Task: estimate the rev-vdW-DF2 result for substitutional Ge on one Si site 5.6 Å below the Si-terminated ZrSi2(021) surface (axes c < a < b) (remark: this method missed its lab check on pure metals).
Answer: formation energy of substitutional Ge on the Si site (referenced to the elemental solids) 0.14 eV

Q: What does RPBE on rescaled rev-vdW-DF2 geometries give for F_Mo in MoSi2(112) (tetragonal, Si-terminated, site depth 5.0 Å) (fluorine relaxes away from the ideal site) (remark: the same calculation in rev-vdW-DF2 missed its lab check on pure metals)?
A: The reaction energy for substituting F for Mo, consuming HF(g) and yielding ½ H2(g) and Mo(s) is 4.62 eV.

Q: What does r2SCAN+rVV10 on rescaled rev-vdW-DF2 geometries give for Ru in place of one Ti atom in the top plane of the Si/Ti-terminated C54-TiSi2(131) surface (axes a < b < c) (remark: the same calculation in rev-vdW-DF2 missed its lab check on pure metals)?
A: The formation energy of substitutional Ru on the Ti site (referenced to the elemental solids) is -0.46 eV and the energy of the impurity at this site relative to the same kind of site 4.6 Å deep (negative means more stable here) is -0.77 eV.

Task: estimate the r2SCAN+rVV10 on rescaled rev-vdW-DF2 geometries result for I in place of one N atom 2.4 Å below the N-terminated ε-TaN(10-11) surface (remark: the same calculation in rev-vdW-DF2 missed its lab check on pure metals; metastable, as the impurity lies over 1 eV lower away from the site).
Answer: substitution energy (I taken from gaseous HI minus ½ H2, N returned to gaseous NH3 minus 3/2 H2) 10.57 eV and energy of the impurity at this site relative to the same kind of site 4.8 Å deep (negative means more stable here) -0.55 eV

Task: estimate the BEEF-vdW on rescaled rev-vdW-DF2 geometries result for a single Sn-for-Ir substitution 0.6 Å under the terminating Si plane of IrSi(011) (cell edges b₀ < a₀ < c₀, Sn sits off the site in the optimized structure) (remark: the same calculation in rev-vdW-DF2 missed its lab check on pure metals; metastable, as the impurity lies lower away from the site).
Answer: E_f(Sn_Ir) with μ_Sn from solid α-Sn and μ_Ir from solid Ir 0.43 eV

Task: estimate the RPBE on rescaled rev-vdW-DF2 geometries result for substitutional Zn at a top-layer Al site of the Al-terminated Al3Ti(110) surface (remark: the same calculation in rev-vdW-DF2 missed its lab check on pure metals).
Answer: formation energy of substitutional Zn on the Al site (referenced to the elemental solids) 0.21 eV and energy of the impurity at this site relative to the same kind of site 5.4 Å deep (negative means more stable here) -0.29 eV

Q: What does r2SCAN+rVV10 on rescaled rev-vdW-DF2 geometries give for one Zr atom filling a single Al vacancy 4.9 Å beneath the Al/Sc-terminated (111) facet of Al3Sc (remark: the same calculation in rev-vdW-DF2 missed its lab check on pure metals)?
A: The formation energy of substitutional Zr on the Al site (referenced to the elemental solids) is 1.20 eV.

Q: What does r2SCAN meta-GGA give for substitutional Sn on the Ta site in amorphous TaN (site average) (remark: not checked against measurements; a learned potential made the glass)?
A: The substitution energy with bulk Sn and bulk Ta as reference states is 3.61 eV.

Task: estimate the RPBE on rescaled rev-vdW-DF2 geometries result for F in place of one Si atom in the top plane of the Ru/Si-terminated CsCl-type RuSi(110) surface (F relaxes off the site) (remark: the same calculation in rev-vdW-DF2 missed its lab check on pure metals).
Answer: reaction energy for substituting F for Si, consuming HF(g) and yielding ½ H2(g) and Si(s) 1.38 eV and energy of the impurity at this site relative to the same kind of site 4.2 Å deep (negative means more stable here) -2.67 eV

Q: What does RPBE on rescaled rev-vdW-DF2 geometries give for Ta substituting for one Ir atom at a depth of 3.8 Å in Ir(100) (remark: the same calculation in rev-vdW-DF2 missed its lab check on pure metals; the real surface reconstructs, unlike this one)?
A: The formation energy of substitutional Ta on the Ir site (referenced to the elemental solids) is -1.89 eV.

Q: What does r2SCAN+rVV10 on rescaled rev-vdW-DF2 geometries give for Ag in place of one Rh atom 1.2 Å below the Rh(110) surface (remark: the same calculation in rev-vdW-DF2 missed its lab check on pure metals)?
A: The formation energy of substitutional Ag on the Rh site (referenced to the elemental solids) is 0.83 eV and the energy of the impurity at this site relative to the same kind of site 5.2 Å deep (negative means more stable here) is -0.28 eV.

Q: What does rev-vdW-DF2 give for a single Zn-for-Si substitution 5.4 Å under the terminating Sc plane of ScSi(010) (axes c < a < b) (remark: this method missed its lab check on pure metals; run without spin, though it may be magnetic)?
A: The formation energy of substitutional Zn on the Si site (referenced to the elemental solids) is 1.07 eV.

Q: What does r2SCAN+rVV10 on rescaled rev-vdW-DF2 geometries give for F in place of one N atom in the top plane of the TiN(100) surface (fluorine relaxes away from the ideal site) (remark: the same calculation in rev-vdW-DF2 missed its lab check on pure metals)?
A: The substitution energy (F taken from gaseous HF minus ½ H2, N returned to gaseous NH3 minus 3/2 H2) is 0.37 eV and the energy of the impurity at this site relative to the same kind of site 4.3 Å deep (negative means more stable here) is -1.36 eV.

Q: What does RPBE on rescaled rev-vdW-DF2 geometries give for a single Sn-for-Mo substitution 0.6 Å under the terminating Si plane of Mo3Si(110) (remark: the same calculation in rev-vdW-DF2 missed its lab check on pure metals)?
A: The E_f(Sn_Mo) with μ_Sn from solid α-Sn and μ_Mo from solid Mo is 0.99 eV and the energy of the impurity at this site relative to the same kind of site 4.1 Å deep (negative means more stable here) is -1.91 eV.

Task: estimate the RPBE on rescaled rev-vdW-DF2 geometries result for a single N-for-Ni substitution 1.4 Å under the terminating Al plane of NiAl(100) (nitrogen relaxes away from the ideal site) (remark: the same calculation in rev-vdW-DF2 missed its lab check on pure metals; the clean slab may be magnetic).
Answer: substitution energy of N for Ni (N referenced to gas-phase NH3 minus 3/2 H2, Ni to ferromagnetic bulk Ni) 0.27 eV

Task: estimate the rev-vdW-DF2 result for substitutional Sn on one Si site 4.5 Å below the Si-terminated CoSi2(111) surface (remark: this method missed its lab check on pure metals; the thin clean slab is slightly more stable with its upper planes slid).
Answer: E_f(Sn_Si) with μ_Sn from solid α-Sn and μ_Si from solid Si 1.70 eV and energy of the impurity at this site relative to the same kind of site 6.1 Å deep (negative means more stable here) 0.00 eV

Task: estimate the BEEF-vdW on rescaled rev-vdW-DF2 geometries result for Ag in place of one Si atom 4.1 Å below the Si-terminated NbSi2(10-12) surface (remark: the same calculation in rev-vdW-DF2 missed its lab check on pure metals).
Answer: formation energy of substitutional Ag on the Si site (referenced to the elemental solids) 2.64 eV

Task: estimate the r2SCAN+rVV10 on rescaled rev-vdW-DF2 geometries result for Ti in place of one Al atom 2.3 Å below the Al-terminated θ-CuAl2(001) surface (remark: the same calculation in rev-vdW-DF2 missed its lab check on pure metals).
Answer: formation energy of substitutional Ti on the Al site (referenced to the elemental solids) -0.33 eV and energy of the impurity at this site relative to the same kind of site 4.7 Å deep (negative means more stable here) 0.09 eV

Task: estimate the RPBE on r2SCAN geometries result for substitutional Mo on the Ru site in amorphous Ru46W28N26 (site average) (remark: not checked against measurements; a learned potential made the glass; only 2 sites gave a value).
Answer: substitution energy with bulk Mo and bulk Ru as reference states -0.53 eV

Task: estimate the rev-vdW-DF2 result for Sn in place of one Co atom 1.9 Å below the ferromagnetic Co(0001) surface (remark: this method missed its lab check on pure metals).
Answer: substitution energy (Sn taken from solid α-Sn, Co returned to ferromagnetic solid Co) 0.98 eV and energy of the impurity at this site relative to the same kind of site 4.0 Å deep (negative means more stable here) 0.19 eV

Q: What does RPBE on rescaled rev-vdW-DF2 geometries give for one C atom filling a single Ni vacancy 0.5 Å beneath the Ni/Si-terminated (111) facet of NiSi (cell edges b₀ < a₀ < c₀, C sits off the site in the optimized structure) (remark: the same calculation in rev-vdW-DF2 missed its lab check on pure metals)?
A: The substitutional formation energy (C from CH4(g) − 2 H2(g), Ni to ferromagnetic solid Ni) is 3.48 eV and the energy of the impurity at this site relative to the same kind of site 4.0 Å deep (negative means more stable here) is -0.89 eV.

Task: estimate the r2SCAN+rVV10 on rescaled rev-vdW-DF2 geometries result for substitutional Ge on one Si site 1.9 Å below the Si-terminated PtSi(011) surface (shortest axis b, longest axis c) (remark: the same calculation in rev-vdW-DF2 missed its lab check on pure metals).
Answer: formation energy of substitutional Ge on the Si site (referenced to the elemental solids) 0.51 eV and energy of the impurity at this site relative to the same kind of site 5.1 Å deep (negative means more stable here) 0.04 eV

Q: What does r2SCAN meta-GGA give for K on W's site in amorphous WN (mean over sites) (remark: not checked against measurements; a learned potential made the glass)?
A: The substitution energy with bulk K and bulk W as reference states is 2.18 eV.

Q: What does rev-vdW-DF2 give for the Hf_Ni substitutional defect 3.8 Å beneath the Ni-terminated (100) surface of δ-Ni2Si (shortest axis b, longest axis c) (remark: this method missed its lab check on pure metals; the clean slab may be magnetic; a whole plane shifted sideways, so it may depend on the slab's size)?
A: The ΔE for host + Hf(s) → host with Hf replacing one Ni + Ni(s, ferromagnetic) is 0.94 eV.